Simulation summary

formula & case & theory & remark & shortest I-Ir bond length between adsorbate and surface [Å] & shortest Si-O bond length between adsorbate and surface [Å] & largest I-Si bond length change upon adsorption [Å] & largest Si-H bond length change upon adsorption [Å] \\
\hline
SiH2I2 adsorbed on the Ir(111)(2×2)-O surface with O in fcc hollows at 1/4 ML & molecular adsorption, coverage 0.98 nm⁻² & r2SCAN+rVV10 & at best metastable, as a reacted form is lower in r2SCAN+rVV10 & 2.65 & 1.81 & 0.234 & 0.004 \\